crystal	symmetry	functional	net magnetic moment μ [μB/atom]
NaLaScTaO6	Pc	r2SCAN	0.00
triclinic Ga5O4Ti	P-1	r2SCAN	0.00